Calculated properties

Crystal, Space group, Case, Method, Remark, Result
Ni3AgCu2Sn2, P-4m2, "Au replacing Ag (AuAg), 1-in-4 replacement", r2SCAN+SOC, -, substitution energy -0.37 eV
Ta3V2Pd, Cmmm, -, MACE-MPA-0 (machine-learned potential), -, K0 188 GPa
Mg2TeO5, C2/c, -, LAK, doubtful: it includes the strain energy of another functional's geometry, formation enthalpy -2.22 eV/atom
Ba2CuGa7, P4mm, "neutral vacant Ba site (VBa) (next to 4 Cu and 12 Ga), calculated in a cell of 30 atoms", HSE06 hybrid DFT, -, density of states within about 0.4 eV of the Fermi energy 0.331 states/eV per atom
ordered BaMg0.5Zn1.5Ga2, C222, -, r2SCAN meta-GGA, -, a-axis length 6.385 Å; unit-cell parameter b 6.407 Å; unit-cell parameter c 11.19 Å
ordered Ba0.5Sr0.5Mg2, F-43m, "neutral interstitial Ba (Ba_i), 24-atom host supercell, chemical potentials taken from the elemental phases", PET-MAD-S 1.6 (machine-learned potential), -, defect formation enthalpy ΔHf 2.49 eV
RhCo5Pt2, I4/mmm, "neutral vacant Pt site (VPt), calculated in a cell of 32 atoms", DFT (PBEsol), -, mean radial shift ⟨Δr⟩ of the defect's first neighbours (negative if inward) -0.069 Å; max. displacement of host atoms 0.080 Å
hexagonal GdH3, P-3c1, -, WC, doubtful, spin polarisation near the Fermi level 0.74 %
ZrTi3Mo4Ge4, Pm, -, DFT-LDA, doubtful: it includes the strain energy of another functional's geometry, formation enthalpy -0.53 eV/atom
RuCuAl3, I4mm, "(110) face, 8.8 Å slab", DFT-LDA, doubtful: it includes the strain energy of another functional's geometry, E_surf 1.68 J/m²
Ba2Se3, P-1, "(001) face, 6.5 Å slab", HSE06 hybrid DFT, -, theoretical VBM–CBM gap 2.52 eV
Au2GaSn2, Cmc2_1, "(010) face, 6.5 Å slab", r2SCAN meta-GGA, -, density of states within about 0.2 eV of the Fermi energy 0.255 states/eV per atom
ordered AgSe0.5S1.5, Cc, -, HSE06 hybrid DFT, -, formation enthalpy -0.01 eV/atom
RbLiSnF6, P312, "(11-20) surface, 8.1 Å film", SOGGA, -, "theoretical direct gap Eg,dir 2.362 eV"
Cu2InSeS2, Cc, "Te replacing Se (TeSe), 1-in-6 replacement", r2SCAN meta-GGA, -, substitution energy 0.46 eV
FePd3Cu, Cmcm, "(100) face, 7.8 Å slab", r2SCAN meta-GGA, -, WF 4.69 eV